{"formula": "ZnO (P63mc) with Ti on 2.78% of the Zn sites (1.2×10²¹ cm⁻³)", "case": "periodic array of neutral dopants, at the undoped r2SCAN lattice, no spin-orbit coupling", "xc": "r²SCAN", "remark": "not checked against measurements", "mean energy of the lowest Ti d level in the conduction band (above the valence band edge) [eV]": 2.94, "bottom of the lowest Ti d level in the conduction band (above the valence band edge) [eV]": 2.84, "top of the lowest Ti d level in the conduction band (above the valence band edge) [eV]": 2.96, "filling of the lowest Ti d level in the conduction band [%]": 1, "share on Ti of the lowest Ti d level in the conduction band [%]": 75}